First-principles data

rev-vdW-DF2 run on SiH3SiH2 adsorbed on Si-terminated CoSi2(111) precovered with 9.9 Cl per nm², 1.12 nm² cell (remark: the surface itself rearranges; the layer rearranges into a lower form than its reference; an adsorbed state may be short-lived; the layer has a lower arrangement that the search missed; may include a further rebuilding of the surface) finished: shortest adsorbate-surface Si-Si bond length = 2.43 Å, longest Si–H bond in the adsorbed species = 1.50 Å, d(Si–Si) in the adsorbate = 2.36 Å